r2SCAN meta-GGA run on CaIr2Zn9 (I41/amd) finished: nearest neighbours (Zn–Zn) = 2.55 Å, nearest neighbours (Ir–Zn) = 2.57 Å, nearest neighbours (Ca–Zn) = 3.30 Å
r2SCAN meta-GGA run on TiRh2Pt (P4/mmm) finished: wavelength (dip in reflectance) = 520 nm, reflectance (dip in reflectance) = 63 %